Computed values

Within r²SCAN on r²SCAN+rVV10 geometries, a Si atom (bonded to 3 C and N) of intact adsorbed SiMe3(NEt2) on dehydrated amorphous SiO2 surface exposing strained silicon atoms and bearing 1.4 free OH groups per square nanometer (surface coverage 0.69 nm⁻²) (remark: one small patch, and a learned potential made the glass; the surface is metastable, as it has a lower form) is found to have a ground-state Bader charge of Si of 2.81 e, an atoms-in-molecules (AIM) charge on Si with the core vacancy present and its charge counted of 1.96 e and a ΔN_Bader of the adsorbate (core-hole state minus ground state, overestimates charge transfer) of 0.09.
A Si atom (bonded to 3 H and N) of intact adsorbed SiH3(NEt2) on unpassivated silicon (100) in the p(2×2) tilted-dimer structure (surface coverage 0.85 nm⁻²) was studied in r²SCAN on r²SCAN+rVV10 geometries (remark: at best metastable, as a reacted form is lower), where its ground-state Bader charge of Si equals 2.60 e, its atoms-in-molecules (AIM) charge on Si with the core vacancy present and its charge counted equals 1.75 e and its ΔN_Bader of the adsorbate (core-hole state minus ground state, overestimates charge transfer) equals 0.41.
A surface Si atom (bonded to 3 Co and 2 Si, and to C of the adsorbate; 0.1 Å below the adsorbate-free surface's top heavy atom; one of 2 alike) beside intact adsorbed C2H4 on CoSi2(111) without adsorbates, its outer trilayer consisting of one Co plane between two Si planes (surface coverage 0.91 nm⁻²) was studied in r²SCAN on r²SCAN+rVV10 geometries, where its ground-state Bader charge of Si equals 0.94 e and its atoms-in-molecules (AIM) charge on Si with the core vacancy present and its charge counted equals -0.11 e.
An interstitial O atom adjacent to O substituting for N (O(i)–O(N)) in β-trisilicon tetranitride (charge state -3, at the N site coordinated by 3 Si at 1.73–1.74 Å) was studied in r²SCAN, where its Bader partial charge q on one silicon atom lying 2.9 Å from the defect center equals 3.10 e, its N Bader charge averaged over 2 atoms located 2.9 Å from the center of the defect equals -2.28 e, its Bader partial charge q on one nitrogen atom lying 3.1 Å from the defect center equals -2.30 e, its N Bader charge averaged over 2 atoms located 3.4 Å from the center of the defect equals -2.30 e and its Bader partial charge q on one silicon atom lying 3.7 Å from the defect center equals 3.07 e.